{"compound": "trigonal Pt2Al3", "space_group": "P-3m1", "system": "free-standing 0.8 nm thick (10-10) film, thickness 7 atomic layers, two Al-terminated surfaces, T = 300 K, I ∥ [1-210]", "method": "PBEsol + non-self-consistent spin-orbit coupling on rescaled r²SCAN geometries", "remark": "not checked against measurements", "ballistic conductance per width (Fermi level shifted by -0.2 eV) [G₀/nm]": 3.26, "ballistic conductance per width (Fermi level shifted by -0.1 eV) [G₀/nm]": 2.99, "ballistic conductance per width (Fermi level shifted by +0.1 eV) [G₀/nm]": 2.94, "ballistic conductance per width (Fermi level shifted by +0.2 eV) [G₀/nm]": 4.57}
{"compound": "orthorhombic TiSi2", "space_group": "Fddd", "system": "free-standing 3.1 nm thick (111) film, [1-10] transport at 300 K, thickness of 50 atomic layers, both outermost layers Si, each 0.28 Å from the subsurface Si layer as cut, lattice parameters ordered a < b < c", "method": "PBEsol on rescaled r²SCAN geometries", "remark": "not checked against measurements; partly reconstructed from the ideal cut", "ballistic conductance per width (Fermi level shifted by -0.2 eV) [G₀/nm]": 20.9, "ballistic conductance per width (Fermi level shifted by -0.1 eV) [G₀/nm]": 20.1, "ballistic conductance per width (Fermi level shifted by +0.1 eV) [G₀/nm]": 16.4, "ballistic conductance per width (Fermi level shifted by +0.2 eV) [G₀/nm]": 13.9}
{"compound": "hexagonal TaSi2", "space_group": "P6222", "system": "free-standing 0.66 nm thick (0001) film, 3-layer slab at 300 K, current in the [10-10] direction", "method": "PBEsol + non-self-consistent spin-orbit coupling on rescaled r²SCAN geometries", "remark": "not checked against measurements", "ballistic conductance per width (Fermi level shifted by -0.2 eV) [G₀/nm]": 5.63, "ballistic conductance per width (Fermi level shifted by -0.1 eV) [G₀/nm]": 5.93, "ballistic conductance per width (Fermi level shifted by +0.1 eV) [G₀/nm]": 5.28, "ballistic conductance per width (Fermi level shifted by +0.2 eV) [G₀/nm]": 5.17}
{"compound": "Ru2Al3", "space_group": "I4/mmm", "system": "free-standing 0.36 nm thick (101) film, 6 atomic layers, both faces Al-terminated and cut 0.58 Å above the next Al layer, 300 K, current along [1-1-1]", "method": "DFT-r2SCAN", "remark": "not checked against measurements; partly reconstructed from the ideal cut", "ballistic conductance per width [G₀/nm]": 1.52, "ballistic conductance per cross-sectional area [×10¹⁵ S/m²]": 0.327, "ratio to the bulk's ballistic conductance per area": 1.00, "ratio to the bulk's conductivity (at the same constant relaxation time)": 0.669}
{"compound": "cubic AuAl2", "space_group": "Fm-3m", "system": "free-standing 0.64 nm thick (110) film, 3-layer slab at 300 K, current in the [001] direction", "method": "RPBE on rescaled r²SCAN geometries", "remark": "not checked against measurements", "ballistic conductance per width [G₀/nm]": 6.34, "ballistic conductance per cross-sectional area [×10¹⁵ S/m²]": 0.760, "ratio to the bulk's ballistic conductance per area": 1.05, "ratio to the bulk's conductivity (at the same constant relaxation time)": 0.797}
{"compound": "tetragonal CuAl2", "space_group": "I4/mcm", "system": "free-standing 1.12 nm thick (101) film, 18 atomic layers thick, terminated on each side by Al 0.34 Å above the next Cu plane before relaxation, ordered top-side H adsorption at 4.3×10¹⁴ atoms/cm², [1-1-1] transport at 300 K", "method": "PBEsol on rescaled r²SCAN geometries", "remark": "not checked against measurements", "ballistic conductance per width [G₀/nm]": 7.28, "ballistic conductance per cross-sectional area [×10¹⁵ S/m²]": 0.501, "ratio to the bulk's ballistic conductance per area": 0.510, "ratio to the bulk's conductivity (at the same constant relaxation time)": 0.309}
{"compound": "tetragonal W2N", "space_group": "I41/amd", "system": "free-standing 1.18 nm thick (001) film, 18 atomic layers, both faces W-terminated and cut 0.14 Å above the next N layer, T = 300 K, current along the less conductive in-plane <100> axis", "method": "PBEsol + non-self-consistent spin-orbit coupling on rescaled r²SCAN geometries", "remark": "not checked against measurements", "ballistic conductance per width (Fermi level shifted by -0.2 eV) [G₀/nm]": 8.41, "ballistic conductance per width (Fermi level shifted by -0.1 eV) [G₀/nm]": 8.17, "ballistic conductance per width (Fermi level shifted by +0.1 eV) [G₀/nm]": 7.20, "ballistic conductance per width (Fermi level shifted by +0.2 eV) [G₀/nm]": 7.64}